Computed values

Formula & Space group & System & Method & Remark & Result \\
\hline
Ca2AgAuAs2 & - & (11-20) film, about 9 Å thick & HSE06 hybrid DFT & - & calculated VBM–CBM gap 0.9 eV \\
akimotoite (MgSiO3) & R-3 & Re substituting for Si, 1 in 8 & optB86b-vdW & doubtful: it includes the strain energy of another functional's geometry & substitution energy E$_{sub}$ 6.0 eV \\